DFT results

Li2BaIrCl8 (lithium barium iridium chloride) (P-1) was studied in DFT-HSE06, where its calculated band-gap energy equals 1.48 eV.